When Ni6Pr12Ge in Im-3, No. 204 is calculated with r²SCAN, the incompressibility is 47 GPa. We ran r²SCAN on SnZnLu in P63/mmc, No. 194 and found that its incompressibility is 73 GPa.